Simulation summary

| compound | symmetry | case | theory | remark | formation energy per atom [eV per atom] | expt. |
|---|---|---|---|---|---|---|
| Ga2NbSc | Pmm2 | - | DFT (PBEsol) | - | -0.27 | - |
| ScAgZr2O6 | I-42m | - | RPBE | doubtful: it includes the strain energy of another functional's geometry | -2.56 | - |
| AlLiPI | R3m | - | DFT (PBEsol) | - | -0.19 | - |
| ordered Sn0.25Ge0.75Se0.5Te0.5 | C2/m | - | DFT (PBEsol) | - | -0.19 | - |
| ordered Ge0.7Sn0.3 | Imm2 | - | r2SCAN meta-GGA | doubtful: it includes the strain energy of another functional's geometry | 0.04 | - |
| ordered Sc0.5Al1.5BN3 | Cm | - | DFT (PBEsol) | - | -0.99 | - |
| ordered In0.75Ga0.25Se0.5S0.5 | P3m1 | - | revPBE+D3(BJ) | doubtful: it includes the strain energy of another functional's geometry | -0.53 | - |
| Pd2V4O9F2 | C2/m | - | PBE+U | - | -1.97 | - |
| Cu6GaPb | Pmm2 | - | PBEsol+D3(BJ) | doubtful: it includes the strain energy of another functional's geometry | 0.05 | - |
| ordered KCl0.5I0.5 | R-3m | - | MACE-MPA-0 (machine-learned potential) | - | -1.83 | - |
| Cu3Se2 | P4mm | - | r2SCAN meta-GGA | - | -0.14 | Cu3Se2 (P-421m): formation enthalpy -96.8 kJ/mol (298.15 K, mean of direct synthesis calorimetry and electrochemical cell results) |
| PbTaO3 | Pm-3m | - | DFT-LDA | - | -2.44 | - |
| TiAl2BaO6 | I-42m | - | r2SCAN meta-GGA | doubtful: it includes the strain energy of another functional's geometry | -2.97 | - |
| Sr2ZrPbO6 | Pmm2 | - | MACE-MPA-0 (machine-learned potential) | - | -2.57 | - |
| MoGeSi | I4mm | - | DFT-LDA | doubtful: it includes the strain energy of another functional's geometry | -0.36 | - |
| ordered PbS0.25Se0.5Te0.25 | Pmmm | - | DFT (PBEsol) | - | -0.48 | - |
| ordered PbHf0.5Ti0.5O3 | I4mm | - | DFT (PBEsol) | - | -2.53 | - |
| InBN2 | Amm2 | - | rev-vdW-DF2 | - | -0.06 | - |
| PbTiBa2O6 | Fm-3m | - | MACE-MPA-0+D3(BJ) (machine-learned potential) | - | -2.62 | - |
| InNi3F7 | Imma | - | PBE+U | - | -2.18 | - |
| GaBBi2 | P3m1 | - | r2SCAN meta-GGA | doubtful: it includes the strain energy of another functional's geometry | 0.52 | - |
| IrTa2ZrSi4 | Pm | - | DFT (PBEsol) | - | -0.52 | - |
| Mn2CuCoGe2 | P-6m2 | - | DFT (PBE) | - | -0.08 | - |
| CoCd3Se2S2 | Amm2 | moments aligned ferromagnetically | DFT (PBE) | - | -0.44 | - |